clean α-Al2O3(1-102), O atom (bonded to C, and to Al of the surface) of intact adsorbed acetic acid, coverage 0.82 per nm² by PBEsol ΔSCF on r2SCAN+rVV10 geometries (remark: at best metastable, as a reacted form is lower) → core-level O 1s binding energy (from the vacuum level of the adsorbate-free surface, calibrated to one measured line) 537.14 eV, core-level O 1s binding-energy shift (relative to the substrate's own line) 1.01 eV
bare monoclinic HfO2(-111), O atom (bonded to C, and to Hf of the surface; O-C 1.29 Å, O-surface Hf 2.13 Å) of intact adsorbed CoCp(CO)2, coverage 0.76 per nm² by r2SCAN ΔSCF on r2SCAN+rVV10 geometries (remark: its lab check passed, but had no case like this) → core-level O 1s binding energy (from the vacuum level of the adsorbate-free surface, calibrated to one measured line) 536.25 eV, core-level O 1s binding-energy shift (relative to the substrate's own line) 0.76 eV, initial-state part of the O 1s shift (relative to the substrate's own line) 0.23 eV, final-state (screening) part of the O 1s shift (relative to the substrate's own line) 0.53 eV
low-cristobalite SiO2 (101) facet carrying trimethylsilyloxy groups at 2.4/nm² and OH at 2.4/nm², O atom (in a molecule with no bond to the surface; bonded to P; accepting an H bond from O) of intact adsorbed BuPO3H2, coverage 0.61 per nm² by HSE06 ΔSCF on r2SCAN+rVV10 geometries (remark: its lab check passed, but had no case like this; one of several forms of this termination) → core-level O 1s binding energy (from the vacuum level of the adsorbate-free surface, calibrated to one measured line) 535.79 eV, core-level O 1s binding-energy shift (relative to the substrate's own line) -1.44 eV